Q: What does DFT-r2SCAN give for Cu2Ag2Zn3 [#12]?
A: The electrons per atom (filled shells, Cu 3d) is 9.8, the band centre from the Fermi level (filled shells, Cu 3d) is -3.11 eV, the electrons per atom (filled shells, Ag 4d) is 9.8, the band centre from the Fermi level (filled shells, Ag 4d) is -5.54 eV, the electrons per atom (filled shells, Zn 3d) is 10 and the band centre from the Fermi level (filled shells, Zn 3d) is -7.83 eV.

Q: What does r²SCAN+rVV10 shifted to the HSE06 gap give for Lu2CCl2 [#166]?
A: The refractive index at long wavelengths is 2.56, the electronic permittivity is 6.55, the refractive index at 589 nm is 2.77, the birefringence at long wavelengths is 0.335, the birefringence at 589 nm is 0.396 and the onset of direct absorption at 1 per μm is 1.85 eV.

Q: What does r²SCAN+U give for Sr3LaCu4O8 [#26]?
A: The electrons per atom (filled shells, O 2p) is 5.2 and the band centre from the valence band top (filled shells, O 2p) is -2.68 eV.

Task: estimate the r²SCAN+rVV10 result for C2H5Cu2N5O5S [#14].
Answer: mean Bader charge (Cu) 1.19 e, mean Bader charge (C) 1.62 e, mean Bader charge (O) -1.36 e, mean Bader charge (N) -1.08 e, mean Bader charge (H) 0.51 e and mean Bader charge (S) 4.04 e

Q: What does r²SCAN+U give for corundum-type Co4Nb2O9?
A: The distance to the next valence band of its spin is 0.00 eV.

Task: estimate the DFT-r2SCAN result for LaZnF5 [#15].
Answer: energy above hull 103 meV/atom, cohesive energy 4.98 eV/atom and density 4.37 g/cm³

Task: estimate the DFT-HSE06 result for BaMnH2Cl8 [C2/m].
Answer: calculated band gap 2.07 eV

Task: estimate the r²SCAN shifted to the HSE06 gap result for Sn2IF3 [#63].
Answer: refractive index at long wavelengths 2.15, electronic permittivity 4.60, refractive index at 589 nm 2.27, birefringence at long wavelengths 0.140, birefringence at 589 nm 0.189 and Abbe number 12

Q: What does DFT-r2SCAN give for TiVRu2 [P4/mmm]?
A: The interband ε2 (3 eV) is 28 and the interband ε2 (5 eV) is 15.

Q: What does DFT-r2SCAN give for AgZnGa [#107]?
A: The reflectance (450 nm) is 72 %, the reflectance (550 nm) is 74 %, the reflectance (633 nm) is 74 % and the reflectance (650 nm) is 74 %.

Q: What does r²SCAN+rVV10 give for KTlReCl6 [#163]?
A: The field gradient Vzz (Re) is 0.127 ×10²¹ V/m², the field gradient's asymmetry (Re) is 0.00, the quadrupole coupling size (Re) is 5.96 MHz, the highest NQR line (Re) is 1.79 MHz, the field gradient Vzz (Cl) is 15.2 ×10²¹ V/m² and the field gradient's asymmetry (Cl) is 0.15.

Q: What does r²SCAN+rVV10 give for CeY2In3Te6 [#12]?
A: The volume is 34.1 Å³ per atom.